Computed values

Calculations on ordered SnS1.5Te0.25Se0.25 in R3m with DFT-LDA (remark: doubtful: it includes the strain energy of another functional's geometry) yield an enthalpy of mixing ΔH_mix from the R-3m end members Sn2S3Se and Sn2S3Te of 3.520 meV/atom.